optB88-vdW//rev-vdW-DF2 predicts that the reaction Ru(PhEt)(chd)* + O* → Ru(PhEt)* + cyclo[CH(O)CH2CH2CHCHCH]* on Ru(0001) (PhEt: ethylbenzene, chd: 1,3-cyclohexadiene) (remark: the same calculation in rev-vdW-DF2 missed its lab check; the path may rise further; only an estimate, as no saddle converged) has an activation energy Ea (reference: reactants adsorbed separately) of 1.07 eV.
RPA+rSE@PBEsol//r²SCAN+rVV10 predicts that H2S adsorbed on α-cristobalite SiO2(101) with 4.9 Si-H per nm² (coverage 0.61 per nm², intact) (remark: not checked against measurements) has a ΔE_ads (negative means binding) of -0.21 eV.
LAK on r²SCAN geometries gives a Zn atom (bonded to 4 O; 3.94 Å from the defect) at an O vacancy holding one H (charge -1; as H on metal; the missing O was bonded to 2 In and 2 Zn; nearest metals Zn at 1.9 Å, In at 2.0 Å, In at 2.5 Å, Zn at 2.8 Å and In at 3.5 Å) in amorphous InGaZnO4 cooled from the melt at 270 K/ps (remark: such values missed their lab check; a learned potential made the glass; metals trap two of the electrons, and in HSE06 such forms are almost never as stable as charge +1; includes a lasting rearrangement of the glass) a ⁶⁷Zn quadrupolar coupling constant C_Q of 24.1 MHz.
r2SCAN meta-GGA predicts that Nb migration by the vacancy mechanism in C54 TiSi2 (space group Fddd) (path: the lowest for long-range travel, on Ti's site, paired with a vacancy of Ti) (remark: not checked against measurements) has a migration energy ΔEm of 4.76 eV.